crystal, symmetry, method, result
GaZr₃N₅, Cmcm, r²SCAN, D_calc 6.55 g/cm^3; formation energy with respect to competing phases 153 meV atom⁻¹; cohesive energy (E_coh) 6.27 eV/atom
As16O41, C2, r²SCAN, mean atomic volume 12.3 Å^3/atom
CuOs₂O₆, Immm, r2SCAN+U, ΔHf -1.10 eV/atom
Na₂Zn₂O₃, P4₁2₁2, r²SCAN, ΔHf -1.53 eV/atom